Computed values

Compound  Symmetry  System  Method  Result
SnHgSe  P2₁/m  lattice fixed to that of HgGeSe  MGGAC  density of states within about 0.2 eV of the Fermi level 0.199 states/eV per atom
Zr3Mo3Ge2Si  P-62m  -  MACE-MPA-0 (machine-learned potential)  volume 17.2 Å³/atom